First-principles data

At the PBEsol level, a sheet of MnBi2Te4 shows an E_vac − E_CBM of 4.17 eV.

At the PBE level, TaWGe₂Si₂ [Amm2] shows a volume per atom of 15.0 A^3/atom.

At the rev-vdW-DF2 level, Sn₂Si₃C₅ [R3m] shows a volume per atom of 13.3 A^3/atom.

According to r2SCANh, GaAl2Sb3 [P3m1] has a calculated energy band gap of 1.19 eV.